Crystal & Space group & Method & Result \\
\hline
Sr₂OBr₂ & Ibam & r2SCAN+rVV10 & c-axis hole effective mass 1.6 m0; hole effective mass along a 16 m0; hole effective mass along the b axis 50 m0 \\
AcCoNbO₆ & C2 & r2SCAN+U & hole effective mass at 17° from the c axis 3.0 m0; hole effective mass along the b axis 4.2 m0; m* of holes at 17° from the normal to (100) 5.6 m0 \\
C₁₂H₂₈O₄P₂Se₄ & P1̄ & r2SCAN+rVV10 & hole effective mass at 8° from the c axis 14 m0; hole mass 9° off the (010) normal 25 m0 \\
BiHg₄Se₂Cl₅ & P2₁/c & r2SCAN+rVV10 & m* of holes at 9° from the normal to (100) 0.69 m0; hole effective mass at 9° from the c axis 2.9 m0; hole effective mass along the b axis 3.0 m0 \\
KMnCl3 & Pnma & r2SCAN+U & hole effective mass along the b axis 3.7 m0; hole effective mass along a 4.4 m0; c-axis hole effective mass 5.4 m0 \\
TlRuO₃ & R3̄ & r2SCAN+rVV10 & in-plane (ab) hole effective mass 0.48 m0; c-axis hole effective mass 1.1 m0 \\
In₂AlN₃ & Cmc2₁ & DFT (r2SCAN) & hole effective mass along a 1.6 m0; hole effective mass along the b axis 1.7 m0; c-axis hole effective mass 2.3 m0 \\
Ca₃C₃Cl₂ & Cmcm & DFT (r2SCAN) & hole effective mass along a 0.73 m0; c-axis hole effective mass 3.7 m0; hole effective mass along the b axis 9.0 m0 \\
Sr₄Th₃PuN₈ & R3̄m & DFT (r2SCAN) & in-plane (ab) hole effective mass 0.48 m0; c-axis hole effective mass 1.8 m0 \\
K₄UO₂(CO₃)₃ & C2/c & DFT (r2SCAN) & effective hole mass 9° away from the [101̄] direction 45 m0 \\
FeSbO₂Cl & P1 & r2SCAN+U+rVV10 & hole effective mass at 17° from the c axis 2.7 m0; hole mass 14° off the (010) normal 5.8 m0; m* of holes at 22° from the normal to (100) 8.9 m0 \\
Rb₂Cd₂Po₂S & C2/m & r2SCAN+rVV10 & hole effective mass along the b axis 0.24 m0; hole effective mass at 11° from the c axis 3.2 m0; m* of holes at 11° from the normal to (100) 6.0 m0 \\
Ca₃MoN₄ & Pnma & DFT (r2SCAN) & hole effective mass along the b axis 1.0 m0; hole effective mass along a 3.1 m0; c-axis hole effective mass 22 m0 \\
C₁₄H₁₈BrNO₃ & P1̄ & r2SCAN+rVV10 & m_h* (6° from a) 8.1 m0; m_h* (6° from c*) 26 m0 \\
Tl₃Sc₂UTe₆ & C2/m & r2SCAN+rVV10 & hole effective mass along a 4.2 m0; hole effective mass along the b axis 6.1 m0; effective hole mass along the ab-plane normal 33 m0 \\
TlErIn₂Br₆ & R3 & r2SCAN+rVV10 & in-plane (ab) hole effective mass 3.7 m0; c-axis hole effective mass 2.4 m0 \\